[hybrid DFT (HSE06)] bixbyite In2O3 (Ia-3), W on In's site next to a vacancy of In, charge +1, spin 1/2, on the In site with 6 O at a mean 2.18 Å and the In site with 6 O at a mean 2.19 Å, about C1 symmetry, nucleus: In with 6 O at 2.15 to 2.20 Å, 4.51 Å from the atom with the most spin (remark: this charge is never the stable one; the isotropic part lacks core polarization): isotropic part of the ¹¹⁵In hyperfine interaction = -20.9 MHz, axial component of the ¹¹⁵In hyperfine tensor, (A∥ − a_iso)/2 = 1.08 MHz